First-principles data

Task: estimate the r2SCAN result for Ta3Hf2C5 (I4/mmm).
Answer: formation energy -0.92 eV per atom